First-principles data

Formula & System & Theory & Remark & Result \\
\hline
polar orthorhombic (Pca21) ZrO2 with Al on 6.25% of the cation sites, Gd on 6.25% of the cation sites and compensating vacancies on 3.12% of the O sites & stress-free, one quasi-random Zr28Al2Gd2O62 cell, single domain, axis 1 the long one and 3 along the polarization as counted from fluorite & r2SCAN+rVV10 & not checked against measurements; a more distorted form of the stress-free polar phase is lower & piezoelectric constant d33 -4.7 pm/V; piezoelectric constant d31 -3.5 pm/V; piezoelectric constant d32 -1.9 pm/V; piezoelectric constant d15 -4.0 pm/V; piezoelectric constant d24 11.0 pm/V; piezoelectric constant d33,f of a clamped film (along c) -6.27 pm/V \\
wurtzite AlN alloyed with Yb at 8.33% of the cation sites & stress-free, Al$_{44}$Yb$_4$N$_{48}$ SQS supercell, one configuration, monodomain & r2SCAN+rVV10 & this method missed its lab check & piezoelectric constant d33 7.3 pm/V; piezoelectric constant d31 -3.0 pm/V; piezoelectric constant d15 -2.8 pm/V; piezoelectric constant d33,f of a clamped film (along c) 5.22 pm/V \\
wurtzite Zn0.67Mg0.33O with Be on 16.7% of the cation sites & stress-free, one quasi-random Zn24Mg16Be8O48 cell, single domain & DFT-PBEsol & the same calculation in r2SCAN+rVV10 missed its lab check & piezoelectric constant d33 13.0 pm/V; piezoelectric constant d31 -6.0 pm/V; piezoelectric constant d15 -8.9 pm/V; piezoelectric constant d33,f of a clamped film (along c) 6.79 pm/V \\
ferroelectric orthorhombic (Pca2_1) Hf$_{0.25}$Zr$_{0.75}$O$_2$ with 4.69% uncompensated oxygen vacancies (per O site) & no applied stress, random alloy modelled by one Zr$_{24}$Hf$_8$O$_{61}$ SQS, single-domain, axis convention: 1 the longest axis, 3 parallel to P on the fluorite-referenced branch & DFT (LDA) & not checked against measurements & piezoelectric constant d33 -6.7 pm/V; piezoelectric constant d31 0.3 pm/V; piezoelectric constant d32 -2.2 pm/V; piezoelectric constant d15 -1.7 pm/V; piezoelectric constant d24 8.3 pm/V; piezoelectric constant d33,f of a clamped film (along c) -7.42 pm/V \\
polar orthorhombic (Pca21) ZrO2 with Y on 3.12% of the cation sites and Ta on 3.12% of the cation sites & stress-free, one quasi-random Zr30YTaO64 cell, single domain, axis 1 the long one and 3 along the polarization as counted from fluorite & DFT-HSE06 & not checked against measurements & piezoelectric constant d33 -1.7 pm/V; piezoelectric constant d31 -4.9 pm/V; piezoelectric constant d32 -2.4 pm/V; piezoelectric constant d15 -4.2 pm/V; piezoelectric constant d24 7.4 pm/V; piezoelectric constant d33,f of a clamped film (along c) -3.69 pm/V \\
wurtzite GaN with 4.17% Mg and 4.17% Sn on the cation sublattice & stress-free, Ga$_{44}$Mg$_2$Sn$_2$N$_{48}$ SQS supercell, one configuration, monodomain & r2SCAN+rVV10 & this method missed its lab check & piezoelectric constant d33 3.1 pm/V; piezoelectric constant d31 -1.6 pm/V; piezoelectric constant d15 -3.5 pm/V; piezoelectric constant d33,f of a clamped film (along c) 2.27 pm/V \\
wurtzite AlN with 4.17% Mg and 4.17% Si on the cation sublattice & stress-free, Al$_{44}$Mg$_2$Si$_2$N$_{48}$ SQS supercell, one configuration, monodomain & r2SCAN+rVV10 & this method missed its lab check & piezoelectric constant d33 5.2 pm/V; piezoelectric constant d31 -2.1 pm/V; piezoelectric constant d15 -2.6 pm/V; piezoelectric constant d33,f of a clamped film (along c) 3.97 pm/V \\
w-GaN & stress-free, single domain & DFT-PBEsol & not checked against measurements & piezoelectric constant d33 2.7 pm/V; piezoelectric constant d31 -1.4 pm/V; piezoelectric constant d15 -3.2 pm/V; piezoelectric constant d33,f of a clamped film (along c) 1.96 pm/V \\
wurtzite Zn$_{0.67}$Mg$_{0.33}$O doped with Y (4.17% of cation sites), charge-compensated by cation vacancies (2.08% of cation sites) & stress-free, Zn$_{29}$Mg$_{16}$Y$_2$O$_{48}$ SQS supercell, one configuration, monodomain & DFT-HSE06 & the same calculation in r2SCAN+rVV10 missed its lab check & piezoelectric constant d33 17.0 pm/V; piezoelectric constant d31 -6.8 pm/V; piezoelectric constant d15 -7.6 pm/V; piezoelectric constant d33,f of a clamped film (along c) 9.28 pm/V \\
wurtzite AlN with 16.7% Ca and 16.7% Ge on the cation sublattice & stress-free, Al$_{32}$Ca$_8$Ge$_8$N$_{48}$ SQS supercell, one configuration, monodomain & DFT-HSE06 & the same calculation in r2SCAN+rVV10 missed its lab check & piezoelectric constant d33 5.6 pm/V; piezoelectric constant d31 -2.6 pm/V; piezoelectric constant d15 -3.9 pm/V; piezoelectric constant d33,f of a clamped film (along c) 3.81 pm/V \\
wurtzite GaN with 12.5% Mg and 12.5% Ti on the cation sublattice & stress-free, Ga$_{36}$Mg$_6$Ti$_6$N$_{48}$ SQS supercell, one configuration, monodomain & DFT (LDA) & the same calculation in r2SCAN+rVV10 missed its lab check & piezoelectric constant d33 5.6 pm/V; piezoelectric constant d31 -2.5 pm/V; piezoelectric constant d15 -3.2 pm/V; piezoelectric constant d33,f of a clamped film (along c) 3.81 pm/V \\
Pca2_1 HfO$_2$:(Al,Ge) with 12.5% Al and 6.25% Ge on the cation sublattice and 3.12% charge-compensating V_O on the O sublattice & no applied stress, random alloy modelled by one Hf$_{26}$Al$_4$Ge$_2$O$_{62}$ SQS, single-domain, axis convention: 1 the longest axis, 3 parallel to P on the fluorite-referenced branch & DFT-r2SCAN & not checked against measurements; the polar phase is strongly distorted; uncertain, as one strain is very soft & piezoelectric constant d33 -1.6 pm/V; piezoelectric constant d31 -5.2 pm/V; piezoelectric constant d32 -0.9 pm/V; piezoelectric constant d15 -14.1 pm/V; piezoelectric constant d24 3.7 pm/V \\